gas-phase ligand exchange SiH2(CH3)[N(CH3)2] + AlH3 ⟶ SiH3N(CH3)2 + AlH2(CH3) / transition-state theory with Eckart tunneling on CCSD(T)//ωB97X-D3(BJ) (remark: not checked against measurements) / log₁₀ of the rate coefficient in cm³ molecule⁻¹ s⁻¹ at 100 °C in the high-pressure limit: -22.9 / log₁₀ of the rate coefficient in cm³ molecule⁻¹ s⁻¹ at 200 °C in the high-pressure limit: -21.1 / log₁₀ of the rate coefficient in cm³ molecule⁻¹ s⁻¹ at 300 °C in the high-pressure limit: -19.8 / log₁₀ of the rate coefficient in cm³ molecule⁻¹ s⁻¹ at 400 °C in the high-pressure limit: -19.0
gas-phase reaction CH3C(O)OH + SiCl(OSiH3)3 → HCl + Si(OSiH3)3(OC(O)(CH3)), second reactant: a molecular model of a chloride; surface modeled: silica / transition-state theory with Eckart tunneling on PBE0-D3(BJ)//ωB97X-D3(BJ) (remark: not checked against measurements) / log₁₀ of the rate coefficient in cm³ molecule⁻¹ s⁻¹ at 100 °C in the high-pressure limit: -25.9 / log₁₀ of the rate coefficient in cm³ molecule⁻¹ s⁻¹ at 200 °C in the high-pressure limit: -23.8 / log₁₀ of the rate coefficient in cm³ molecule⁻¹ s⁻¹ at 300 °C in the high-pressure limit: -22.4 / log₁₀ of the rate coefficient in cm³ molecule⁻¹ s⁻¹ at 400 °C in the high-pressure limit: -21.4
the gas-phase abstraction ScCl3 + GeH3 → ScCl2 + GeH3Cl / transition-state theory with Eckart tunneling on PBE0-D3(BJ)//ωB97X-D3(BJ) (remark: not checked against measurements; in ωB97M-V at 300 °C it's limited by the products' separation, so only an upper bound; overstated, as the saddle lies below the reactants) / log₁₀ of the rate coefficient in cm³ molecule⁻¹ s⁻¹ at 100 °C in the high-pressure limit: -23.0 / log₁₀ of the rate coefficient in cm³ molecule⁻¹ s⁻¹ at 200 °C in the high-pressure limit: -20.2 / log₁₀ of the rate coefficient in cm³ molecule⁻¹ s⁻¹ at 300 °C in the high-pressure limit: -18.4 / log₁₀ of the rate coefficient in cm³ molecule⁻¹ s⁻¹ at 400 °C in the high-pressure limit: -17.1
ligand redistribution Ti(CH3)Cl3(g) + SiCl4(g) → TiCl4(g) + SiCl3CH3(g) / transition-state theory with Eckart tunneling on PBE0-D3(BJ)//ωB97X-D3(BJ) (remark: not checked against measurements) / log₁₀ of the rate coefficient in cm³ molecule⁻¹ s⁻¹ at 100 °C in the high-pressure limit: -35.2 / log₁₀ of the rate coefficient in cm³ molecule⁻¹ s⁻¹ at 200 °C in the high-pressure limit: -31.1 / log₁₀ of the rate coefficient in cm³ molecule⁻¹ s⁻¹ at 300 °C in the high-pressure limit: -28.5 / log₁₀ of the rate coefficient in cm³ molecule⁻¹ s⁻¹ at 400 °C in the high-pressure limit: -26.6